First-principles data

Ni5SiSe2 (I4/mmm), sheet, 3 layers; HSE06+D3(BJ); density of states within about 0.2 eV of the Fermi level 0.390 states/eV per atom
(10-11) hexagonal SnTi3 surface, thickness t = 6.9 Å; HISS; theoretical band gap 0.00 eV
Mg7Sc (Fm-3m); r2SCAN-L; density of states within about 0.4 eV of the Fermi level 0.727 states/eV per atom
C4Fe3LuMnSc (C2, No. 5); SOGGA11; volume 11.1 Å³ per atom
Mg3WN3 (Cmcm), O substituting for N (site 1 of 2), 4.17% O; HSE06; theoretical gap between filled and empty levels 0.000 eV
SrNi2Si (Pmmn), (100) surface, 7.9 Å film; SG4 (remark: doubtful: it includes the strain energy of another functional's geometry); surface energy 1.47 J/m²
Sc4S (scandium sulfide) (R-3m, No. 166), (10-11) slab, thickness t = 11.7 Å; r2SCAN+rVV10; density of states within about 0.2 eV of the Fermi level 1.064 states/eV per atom
Ca3VN3 (calcium vanadium nitride) (Cmcm, No. 63), Sn on the vanadium site, 1 out of 4; r2SCAN; net spin moment of the cell 1 μB; largest spin moment on one atom 0.120 μB
(100) F5K2NaOTi surface (I4mm, No. 107), thickness t = 8.8 Å; HSE12s; theoretical band gap 6.29 eV
SnGe2 (tin germanide) (I-4m2, No. 119), (100) slab, 4.2-Å-thick slab passivated with hydrogen; PBEsol; ionization energy 4.78 eV
(110) BeGeSb2 surface (I-42d, No. 122), thickness t = 4.1 Å; MS-B86bl; electron affinity 4.34 eV
intermetallic YScAgIn (F-43m, No. 216), neutral Ag vacancy, relative to the pure elements, supercell of 32 atoms; PBEsol; formation energy 1.34 eV